Compound; System; Theory; Remark; Result
MoP(PF₃)* → MoP* + PF₃* on the Mo/N-terminated β-Mo₂N(001) surface; -; rev-vdW-DF2; "this method missed its lab check; an earlier saddle may be higher; further bonds break past the saddle"; activation barrier from the adsorbed reactant 0.50 eV
CH₂C(OH)CHCO adsorbed on the Rh(100) surface; -; rev-vdW-DF2; this method missed its lab check; "adsorption energy (negative if bound) -3.48 eV; formation energy (against CH4(g), H2O(g) and H2(g)) 3.54 eV"
gaseous FeI2(CO)2; name: dicarbonyldiiodoiron; CCSD(T)//ωB97X-D3(BJ); "not checked against measurements; a ground state's spin is unsure; probably a little low, as the bonds to iodine come out too short"; vertical electron affinity 2.22 eV
monoclinic Ga₂O₃; Li_Ga-C_O complex, charge +2, at a 6-fold site of Ga, 3-fold site of O and a 4-fold site of O, C1 symmetry, atom: the defect's C, with 2 O, 1 Ga and 1 Li as neighbours; r²SCAN; the structure may be metastable in r2SCAN; "single-atom (Einstein) wavenumber (stiffest axis, with all other atoms held) 1129 cm-1; single-atom (Einstein) wavenumber (middle axis, with all other atoms held) 1037 cm-1; single-atom (Einstein) wavenumber (softest axis, with all other atoms held) 501 cm-1"
amorphous 2:1:1 indium-gallium-zinc oxide; "O atom (bonded to 3 In and 1 Ga; 3.47 Å from the defect) at an O vacancy with one H 2.6 Å away (charge -1; as H on metal; the missing O was bonded to 3 In; the metals nearest to the vacant site are In at 1.7 Å, In at 1.8 Å, In at 2.3 Å, In at 3.1 Å and Ga at 3.4 Å)"; HSE06 on r²SCAN geometries; "such values missed their lab check; a learned potential made the glass; it may ionize in a larger cell; metals trap two of the electrons, and in HSE06 such forms are almost never as stable as charge +1"; quadrupole coupling C_Q of ¹⁷O -1.33 MHz
single Ga adatom, θ-TaN(0001) with full NH coverage in place of the next N; -; transition-state theory on RPBE with rev-vdW-DF2's prefactor; "the same calculation in r2SCAN+rVV10 missed its lab check on barriers; an idealized termination; only a scale, as the barrier is under 3 kT"; "rate per path of hopping in the easiest direction (250 °C) 2.5e+11 s⁻¹; rate per path of hopping in the easiest direction (400 °C) 4.3e+11 s⁻¹"
Cu at the Σ5 (310)[001] symmetric tilt grain boundary in bcc W; substituting for W, 3.15 solute atoms per nm²; LAK + Landauer transport; "the same calculation in r2SCAN missed its lab check on pure metals' clean boundaries; may not be converged"; "specific resistance added to the clean boundary's 0.39 fΩ m²; specific resistance 1.68 fΩ m²; mean electron reflection probability 56.3 %; Landauer conductance per area 0.3350 ×10¹⁵ S/m²"
CH₃CHCH₂ adsorbed on the Ir(100) surface; -; rev-vdW-DF2; -; "zero-point energy change on adsorption 0.02 eV; net Bader charge on the adsorbate -0.06 e; work function change on adsorption (one adsorbate per 1.19 nm²) -0.54 eV; highest harmonic wavenumber of the adsorbate 3010 cm-1"